harmonic transition-state theory on RPBE//rev-vdW-DF2 run on the reaction RuF5* → RuF4* + F* on Al-terminated RuAl(100) precovered with 5.6 CH3 per nm², 1.07 nm² cell (remark: the layer rearranges into a higher form than its reference, and a lower one may exist) finished: log10(k1/s⁻¹), forward step, T = 200 °C = 7.8, log10(k1/s⁻¹), forward step, T = 300 °C = 8.8, log10(k1/s⁻¹), forward step, T = 400 °C = 9.4, log10 kb (s⁻¹ per site, unit coverages) at 300 °C = -4.7
harmonic transition-state theory on RPBE//rev-vdW-DF2 run on MoOCl* → MoO* + Cl* on the Mo/Si-terminated (110) surface of tetragonal MoSi2 finished: log10(k1/s⁻¹), forward step, T = 200 °C = -5.8, log10(k1/s⁻¹), forward step, T = 300 °C = -2.6, log10(k1/s⁻¹), forward step, T = 400 °C = -0.3, log10 kb (s⁻¹ per site, unit coverages) at 300 °C = 7.7
harmonic transition-state theory on optB88-vdW//rev-vdW-DF2 run on *CHCCHCCHO → *CHCCHCCO + *H over Rh(100) (remark: the same calculation in rev-vdW-DF2 missed its lab check on barriers) finished: log10(k1/s⁻¹), forward step, T = 200 °C = 5.7, log10(k1/s⁻¹), forward step, T = 300 °C = 7.2, log10(k1/s⁻¹), forward step, T = 400 °C = 8.2, log10 kb (s⁻¹ per site, unit coverages) at 300 °C = 5.3
harmonic transition-state theory on r2SCAN+rVV10//rev-vdW-DF2 run on the reaction Ir(EtCp)(cod)* → Ir(EtCp)* + cod* on Ir(111) precovered with 3.7 NH per nm², 1.61 nm² cell, cod: 1,5-cyclooctadiene (remark: the same calculation in rev-vdW-DF2 missed its lab check on clean surfaces' barriers; the layer has a lower arrangement that the search missed; the search may have missed a lower arrangement of the layer; only an estimate, as no saddle converged; may be too fast, as any rise to the separated fragments isn't counted; DFT didn't follow the whole path) finished: log10(k1/s⁻¹), forward step, T = 200 °C = -6.5, log10(k1/s⁻¹), forward step, T = 300 °C = -3.1, log10(k1/s⁻¹), forward step, T = 400 °C = -0.6, log10 of the reactive uptake coefficient at 300 °C, excluding site blocking by the layer = -9.6
harmonic transition-state theory on rev-vdW-DF2 run on surface step CCCCC* → CCC* + C2* on aluminum/copper-terminated η2-CuAl(001), cell axes b < c < a (remark: this method missed its lab check on barriers; the barrier may be far too high, as the path may not begin at the reactant's lowest pose) finished: log10(k1/s⁻¹), forward step, T = 200 °C = -5.1, log10(k1/s⁻¹), forward step, T = 300 °C = -2.0, log10(k1/s⁻¹), forward step, T = 400 °C = 0.2, log10 kb (s⁻¹ per site, unit coverages) at 300 °C = 8.2
harmonic transition-state theory on optB88-vdW//rev-vdW-DF2 run on surface reaction SiH3CH3(a) → CH3(a) + SiH3(a) on Si-terminated CoSi2(111) with Cl preadsorbed at 9.9 atoms nm⁻², 1.12 nm² cell (remark: the same calculation in rev-vdW-DF2 missed its lab check on clean surfaces' barriers; the surface itself rearranges; the layer has a lower arrangement that the search missed; may include a further rebuilding of the surface; no saddle, and the path may rise further) finished: log10(k1/s⁻¹), forward step, T = 200 °C = -21.2, log10(k1/s⁻¹), forward step, T = 300 °C = -14.9, log10(k1/s⁻¹), forward step, T = 400 °C = -10.4
harmonic transition-state theory on optB88-vdW//rev-vdW-DF2 run on decomposition of CH3CH(CH)O* into CH3CHCH* and O* over Si/Ti-terminated TiSi2(131) in the C54 phase (lattice constants ordered a < b < c) (remark: the same calculation in rev-vdW-DF2 missed its lab check on barriers) finished: log10(k1/s⁻¹), forward step, T = 200 °C = 6.8, log10(k1/s⁻¹), forward step, T = 300 °C = 7.9, log10(k1/s⁻¹), forward step, T = 400 °C = 8.8, log10 kb (s⁻¹ per site, unit coverages) at 300 °C = -4.6
harmonic transition-state theory on optB88-vdW//rev-vdW-DF2 run on reaction HfI4* + Si* → HfI3* + SiI* on Si-terminated HfSi(210) (axes b < c < a) (remark: the same calculation in rev-vdW-DF2 missed its lab check on barriers) finished: base-10 logarithm of the per-site forward rate constant in s⁻¹ at 200 °C and unit coverages = 6.4, base-10 logarithm of the per-site forward rate constant in s⁻¹ at 300 °C and unit coverages = 7.5, base-10 logarithm of the per-site forward rate constant in s⁻¹ at 400 °C and unit coverages = 8.2, log10 kb (s⁻¹ per site, unit coverages) at 300 °C = 10.7
harmonic transition-state theory on rev-vdW-DF2 run on the reaction SiH2I2* → SiH2I* + I* on Ni-terminated δ-Ni2Si(100) (axes b < a < c) precovered with 13.4 Si per nm², 1.05 nm² cell (remark: this method missed its lab check on clean surfaces' barriers; the surface itself rearranges; the saddle is mainly another motion than the bond's breaking) finished: log10(k1/s⁻¹), forward step, T = 200 °C = 10.0, log10(k1/s⁻¹), forward step, T = 300 °C = 10.3, log10(k1/s⁻¹), forward step, T = 400 °C = 10.6, log10 kb (s⁻¹ per site, unit coverages) at 300 °C = -3.5, log10 of the fraction of gas-phase collisions with the surface that lead to reaction at 300 °C = -1.3
harmonic transition-state theory on rev-vdW-DF2 run on the reaction CH2C(CH2)NCHCH* → CH2C(CH2)N* + C2H2* on Ni/Si-terminated NiSi(010) (axes b < a < c) (remark: this method missed its lab check on barriers) finished: log10(k1/s⁻¹), forward step, T = 200 °C = 4.7, log10(k1/s⁻¹), forward step, T = 300 °C = 6.0, log10(k1/s⁻¹), forward step, T = 400 °C = 7.0, log10 kb (s⁻¹ per site, unit coverages) at 300 °C = 4.0
harmonic transition-state theory on r2SCAN+rVV10//rev-vdW-DF2 run on elementary step CH3OH* + F* ⟶ CH3O* + HF* on F-precovered Mo(321) at 10.8 F per nm², 1.11 nm² cell (remark: the same calculation in rev-vdW-DF2 missed its lab check on clean surfaces' barriers) finished: base-10 logarithm of the per-site forward rate constant in s⁻¹ at 200 °C and unit coverages = 11.1, base-10 logarithm of the per-site forward rate constant in s⁻¹ at 300 °C and unit coverages = 11.5, base-10 logarithm of the per-site forward rate constant in s⁻¹ at 400 °C and unit coverages = 11.7, log10 kb (s⁻¹ per site, unit coverages) at 300 °C = 9.0
harmonic transition-state theory on optB88-vdW//rev-vdW-DF2 run on reaction Ru(EtCp)(dmpd)* → Ru(dmpd)* + (EtCp)* on Ru(10-15) precovered with 5.9 CO per nm², 1.69 nm² cell, dmpd: 2,4-dimethylpentadienyl (remark: the same calculation in rev-vdW-DF2 missed its lab check on clean surfaces' barriers; no saddle was found on the path; may be too fast, as any rise to the separated fragments isn't counted) finished: log10(k1/s⁻¹), forward step, T = 200 °C = 12.9, log10(k1/s⁻¹), forward step, T = 300 °C = 13.1, log10(k1/s⁻¹), forward step, T = 400 °C = 13.1
harmonic transition-state theory on rev-vdW-DF2 run on *CH2N → *HCN + *H over Pt(111) (remark: this method missed its lab check on barriers) finished: log10(k1/s⁻¹), forward step, T = 200 °C = 2.5, log10(k1/s⁻¹), forward step, T = 300 °C = 4.4, log10(k1/s⁻¹), forward step, T = 400 °C = 5.8, log10 kb (s⁻¹ per site, unit coverages) at 300 °C = 3.8
harmonic transition-state theory on r2SCAN+rVV10//rev-vdW-DF2 run on reaction CoO(iPr-amd)* → Co(iPr-amd)* + O* on Co(0001), iPr-amd: N,N'-diisopropylacetamidinate (remark: the same calculation in rev-vdW-DF2 missed its lab check on barriers; the barrier may be far too high, as the path may not begin at the reactant's lowest pose) finished: log10(k1/s⁻¹), forward step, T = 200 °C = 5.5, log10(k1/s⁻¹), forward step, T = 300 °C = 7.0, log10(k1/s⁻¹), forward step, T = 400 °C = 8.0, log10 kb (s⁻¹ per site, unit coverages) at 300 °C = 11.5
harmonic transition-state theory on optB88-vdW//rev-vdW-DF2 run on splitting of Ti(CH3)Cl3* into TiCl3* and CH3* on the Al3Ti(110) surface with aluminum as the outermost layer (remark: the same calculation in rev-vdW-DF2 missed its lab check on barriers; the program warned about an electronic state) finished: log10(k1/s⁻¹), forward step, T = 200 °C = 7.5, log10(k1/s⁻¹), forward step, T = 300 °C = 8.6, log10(k1/s⁻¹), forward step, T = 400 °C = 9.5, log10 kb (s⁻¹ per site, unit coverages) at 300 °C = 9.6, log10 of the fraction of gas-phase collisions with the surface that lead to reaction at 300 °C = 0.0
harmonic transition-state theory on RPBE//rev-vdW-DF2 run on Zr(CH3)2* → Zr(CH2)(CH3)* + H* over the clean Al-terminated D023-ZrAl3(110) surface (remark: the barrier may be too low, as DFT didn't follow the whole path) finished: log10(k1/s⁻¹), forward step, T = 200 °C = 3.7, log10(k1/s⁻¹), forward step, T = 300 °C = 5.3, log10(k1/s⁻¹), forward step, T = 400 °C = 6.4, log10 kb (s⁻¹ per site, unit coverages) at 300 °C = 7.1
harmonic transition-state theory on RPBE//rev-vdW-DF2 run on reaction Al(EtCp)Cl* → AlCl* + (EtCp)* on Al-terminated Ni2Al3(10-11) (remark: DFT didn't follow the whole path) finished: log10(k1/s⁻¹), forward step, T = 200 °C = 8.5, log10(k1/s⁻¹), forward step, T = 300 °C = 9.4, log10(k1/s⁻¹), forward step, T = 400 °C = 10.1, log10 kb (s⁻¹ per site, unit coverages) at 300 °C = 1.5
harmonic transition-state theory on optB88-vdW//rev-vdW-DF2 run on the reaction Al(C2H5)3* → Al(C2H5)2* + C2H5* on Al/Ir-terminated IrAl(110) precovered with 6.8 Cl per nm², 1.02 nm² cell (remark: the same calculation in rev-vdW-DF2 missed its lab check on clean surfaces' barriers; an adsorbed state may be short-lived; it may split as it lands; the saddle is mainly another motion than the bond's breaking; may be too fast, as any rise to the separated fragments isn't counted) finished: log10(k1/s⁻¹), forward step, T = 200 °C = 9.0, log10(k1/s⁻¹), forward step, T = 300 °C = 9.6, log10(k1/s⁻¹), forward step, T = 400 °C = 10.0
harmonic transition-state theory on optB88-vdW//rev-vdW-DF2 run on reaction Sc(CH3)Cp2* → ScCp2* + CH3* on Al/Sc-terminated Al3Sc(111) (remark: the same calculation in rev-vdW-DF2 missed its lab check on barriers; an adsorbate's ring lies on the surface, and has nearly left its metal) finished: log10(k1/s⁻¹), forward step, T = 200 °C = 10.9, log10(k1/s⁻¹), forward step, T = 300 °C = 11.3, log10(k1/s⁻¹), forward step, T = 400 °C = 11.7
harmonic transition-state theory on r2SCAN+rVV10//rev-vdW-DF2 run on surface step Ni(CH2CHCH2)2* + H* ⟶ Ni(CH2CHCH2)* + CH3CHCH2* on NiAl(100) terminated by Al (remark: the same calculation in rev-vdW-DF2 missed its lab check on barriers; only an estimate, as no saddle converged) finished: base-10 logarithm of the per-site forward rate constant in s⁻¹ at 200 °C and unit coverages = 1.7, base-10 logarithm of the per-site forward rate constant in s⁻¹ at 300 °C and unit coverages = 3.9, base-10 logarithm of the per-site forward rate constant in s⁻¹ at 400 °C and unit coverages = 5.5, log10 kb (s⁻¹ per site, unit coverages) at 300 °C = -2.2
harmonic transition-state theory on rev-vdW-DF2 run on MoO2Cl2(ads) → MoO2Cl(ads) + Cl(ads) on Mo3Si(110) (Si termination, Mo precoverage 17.7 nm⁻²), 1.35 nm² cell (remark: this method missed its lab check on clean surfaces' barriers; an adsorbed state may be short-lived; it may split as it lands; may be too fast, as any rise to the separated fragments isn't counted) finished: log10(k1/s⁻¹), forward step, T = 200 °C = 12.0, log10(k1/s⁻¹), forward step, T = 300 °C = 12.1, log10(k1/s⁻¹), forward step, T = 400 °C = 12.2
harmonic transition-state theory on optB88-vdW//rev-vdW-DF2 run on reaction Hf(NH3)(Cp)* → Hf(Cp)* + NH3* on Hf/N-terminated HfN(100) (remark: the same calculation in rev-vdW-DF2 missed its lab check on barriers; only an estimate, as no saddle converged) finished: log10(k1/s⁻¹), forward step, T = 200 °C = 9.2, log10(k1/s⁻¹), forward step, T = 300 °C = 10.0, log10(k1/s⁻¹), forward step, T = 400 °C = 10.5, log10 kb (s⁻¹ per site, unit coverages) at 300 °C = 7.3
harmonic transition-state theory on RPBE//rev-vdW-DF2 run on reaction TaBr5* → TaBr4* + Br* on Si-terminated TaSi2(10-12) precovered with 3.9 N(CH3)2 per nm², 1.53 nm² cell (remark: it may split as it lands; the surface itself rearranges; may be too fast, as any rise to the separated fragments isn't counted; the reactant is unbound in this method, so this means little) finished: log10(k1/s⁻¹), forward step, T = 200 °C = -3.8, log10(k1/s⁻¹), forward step, T = 300 °C = -0.9, log10(k1/s⁻¹), forward step, T = 400 °C = 1.1
harmonic transition-state theory on r2SCAN+rVV10//rev-vdW-DF2 run on reaction Cu(P(CH3)3)(acac)* → Cu(acac)* + P(CH3)3* on Al-terminated θ-CuAl2(001) precovered with 1.6 acac per nm², 1.83 nm² cell, acac: acetylacetonate (remark: the same calculation in rev-vdW-DF2 missed its lab check on clean surfaces' barriers; the surface itself rearranges; an adsorbed state may be short-lived; it may split as it lands; the saddle has no imaginary mode on a rigid slab; may be too fast, as any rise to the separated fragments isn't counted) finished: log10(k1/s⁻¹), forward step, T = 200 °C = 3.7, log10(k1/s⁻¹), forward step, T = 300 °C = 5.3, log10(k1/s⁻¹), forward step, T = 400 °C = 6.3
harmonic transition-state theory on RPBE//rev-vdW-DF2 run on SiH2I2(ads) → SiHI2(ads) + H(ads) on WSi2(112) (tetragonal, Si termination, O precoverage 12.9 nm⁻²), 1.24 nm² cell (remark: the surface itself rearranges; it may split as it lands; may include a further rebuilding of the surface; the reactant is unbound in this method, so this means little) finished: log10(k1/s⁻¹), forward step, T = 200 °C = -1.2, log10(k1/s⁻¹), forward step, T = 300 °C = 1.2, log10(k1/s⁻¹), forward step, T = 400 °C = 2.9
harmonic transition-state theory on r2SCAN+rVV10//rev-vdW-DF2 run on reaction Ni(cyclo[C(CHCH3)CHCHCHCH])(EtCp)* → Ni(EtCp)* + cyclo[C(CHCH3)CHCHCHCH]* on Ni(111) (remark: the same calculation in rev-vdW-DF2 missed its lab check on barriers; its magnetic state may differ from rev-vdW-DF2's; an adsorbate's ring lies on the surface, and has nearly left its metal) finished: log10(k1/s⁻¹), forward step, T = 200 °C = 7.8, log10(k1/s⁻¹), forward step, T = 300 °C = 8.8, log10(k1/s⁻¹), forward step, T = 400 °C = 9.5
harmonic transition-state theory on rev-vdW-DF2 run on reaction TaHCp2* → TaH(Cp)* + (Cp)* on N-terminated ε-TaN(10-11) (remark: this method missed its lab check on barriers; an adsorbate's ring lies on the surface, and has nearly left its metal) finished: log10(k1/s⁻¹), forward step, T = 200 °C = 6.9, log10(k1/s⁻¹), forward step, T = 300 °C = 8.0, log10(k1/s⁻¹), forward step, T = 400 °C = 8.7